Simulation summary

formula & symmetry & functional & result \\
\hline
Y2Ni2Te & P-6m2 & DFT-r2SCAN & magnetisation μ_0M 0.099 T; spin polarization ratio at the Fermi level -5 % \\
BaSr₂In₆ & P6/mmm & DFT-r2SCAN & volume 33.7 Å^3/atom \\
YRh₄Al₈ & I4/mmm & DFT-r2SCAN & electronic DOS at the Fermi energy 0.42 per eV per atom \\
Mg3Ag4Zn2In2 & P-3m1 & DFT-r2SCAN & volume-normalised absorption cross-section of a small spherical particle in water over 400–700 nm 9.5 μm²/μm³; volume-normalised absorption cross-section of a small spherical particle in water over 700–1350 nm 3.9 μm²/μm³ \\